(10-11)-oriented Ba7Al13 surface (space group P-3m1), outermost layer Ba, subsurface Al
functional: r²SCAN
work function φ: 2.2 eV

Ag2HgSiS4 (space group I-42m), S on the Hg site, growth conditions most conducive to defect formation
functional: r²SCAN with HSE06 band edges
remark: further charges may be stable
formation energy with the Fermi level at midgap: 1.27 eV

(110)-oriented B20 PtAl surface, outermost layer Pt, subsurface PtAl
functional: r²SCAN
surface energy γ: 2.0 J/m²

rutile GeO2 (space group P42/mnm), O vacancy
functional: r²SCAN with HSE06 band edges
remark: further charges may be stable
E(+2/0) - E_VBM: 2.47 eV
E_CBM - E(+2/0): 1.26 eV

CdGeN2 (space group Pna21), self-trapped electron
functional: r²SCAN
remark: no self-trapped carrier was found
energy gain upon self-trapping: 0.00 eV

RuAsTe (space group P2_1/c), O on the Te site, growth conditions most conducive to defect formation
functional: r²SCAN with HSE06 band edges
remark: further charges may be stable
formation energy with the Fermi level at midgap: 2.31 eV

Ba8Pd3P (space group R-3m)
functional: r²SCAN+rVV10
calculated monolayer energy gap: 0.00 eV

(10-1)-oriented Ba2LaAg5S6 surface (space group C2/m), outermost layer Ag, subsurface AgS
functional: r²SCAN
surface energy γ: 0.5 J/m²

SiC (space group P63mc), N on C's site, site 2a at 0 0 0.3
functional: r²SCAN with HSE06 band edges
remark: further charges may be stable
E(+1/0) - E_VBM: 2.80 eV
E_CBM - E(+1/0): 0.07 eV
lab value: SiC (6H, P63mc): defect level below the conduction band = 81 meV (for N, donor, ground state, h site); SiC (α (hexagonal), P63mc): defect level below the conduction band = 0.15 eV (for N, donor, extrapolated to zero impurity concentration, assuming m*=0.6 and g=1, Hall effect and conductivity)

Co21GeWB6 (space group Fm-3m), randomly substituted solid solution
functional: r²SCAN
mixing enthalpy: -2.5 meV/atom
enthalpic interaction parameter: -0.147 eV per shared site
net spin moment ms: 0.87 μB per atom
mass per unit volume: 9.21 g/cm^3
relative excess volume V^E/V_Vegard: 0.1 %

BaHf(PO4)2 (space group C2/m), Cl on O's site, site 4i at 0.31 0 0.9
functional: r²SCAN with HSE06 band edges
ZPL energy for hole capture by the -1 charge state: 3.91 eV
reorganization energy for hole capture by the q = -1 defect: 2.06 eV
mean phonon energy Eph for capture of a hole by the -1 charge state: 57 meV
lower limit of the Huang-Rhys parameter for hole capture at q = -1: 35.9
classical barrier for nonradiative hole capture in charge state -1: 0.42 eV
emission peak energy for radiative hole capture in charge state -1: 1.85 eV

weberite-type Y3TaO7 (space group C222_1), Y on the Ta site, growth conditions most conducive to defect formation
functional: r²SCAN with HSE06 band edges
formation energy in the 0 charge state with the Fermi level at the valence band maximum: 3.32 eV
formation energy in the -1 charge state with the Fermi level at the valence band maximum: 3.65 eV
formation energy in the -2 charge state with the Fermi level at the valence band maximum: 4.94 eV